compound & case & theory & remark & result \\
\hline
silicon (100) surface, initially bare with p(2×2) buckled dimers, after adsorption of 5.1 × 10¹⁴ HBr molecules/cm² & 1.18 nm² cell & r²SCAN+rVV10 & a rebuilt layer, which a real surface needn't reach; this method missed its lab check on level shifts & HOMO level of the slab relative to vacuum -5.89 eV; vacuum-aligned CBM energy of the slab -4.47 eV \\
amorphous SiO2 with 4.1 OH per nm² & full inhibitor layer of butylphosphonic acid (bound by BuPO3H2 + OH* → PC4H10O3* + H2O), 1.45 nm² cell, 3.4 molecules per nm² & r²SCAN+rVV10 & one patch of a glass that a learned potential made; the reference surface relaxed to a lower form; the slab has a lower form & E$_{HOMO}$ − E$_{vac}$ of the slab -7.11 eV; slab CBM position on the absolute (vacuum) energy scale -1.60 eV \\
a-Si$_{3}$N$_{4}$ surface at coverages of 4.3 nm⁻² for NH$_{2}$ and 4.3 nm⁻² for NH & etch step (*N)2(*NH)Si(NH2) + H2O(g) → (*N)(*NH)Si(NH2)(OH) + *NH (H2O breaking the Si-N back bond (to *N)), at the Si that starts bonded to N at 1.71, N at 1.71, N at 1.81 and N at 1.85 Å, whose 1.85 Å bond breaks, 1.16 nm² cell & r²SCAN+rVV10 & one patch of a glass that a learned potential made; one site of one small amorphous model; the surface is metastable, as it has a lower form & vacuum-aligned HOMO level of the starting slab -4.52 eV; E$_{LUMO}$ (slab, before reaction, vs. vacuum) -0.78 eV; change Δp in the outward component of the cell's electric dipole moment from the starting surface to the activated complex -0.17 e Å; TS Hirshfeld charge (reacting N atom) -0.35 e \\